Q: What does DFT (r2SCAN) give for ordered In0.25Ga0.25Al0.5N [Amm2] (-1.5% biaxial strain in the (001) plane)?
A: The computed E_g (direct) is 2.150 eV.

Task: estimate the GW (G0W0@r2SCAN) result for In3AlSbAs3 [Pmm2].
Answer: computed E_g (direct) 0.736 eV

Task: estimate the SCAN result for InAlCl6 [C2] (+1% biaxial strain in the (001) plane, other dimensions held).
Answer: computed E_g (direct) 4.460 eV

Task: estimate the SOGGA11-X result for ordered AlP0.5Sb0.5 [R3m] (at 1 GPa).
Answer: computed E_g (direct) 2.774 eV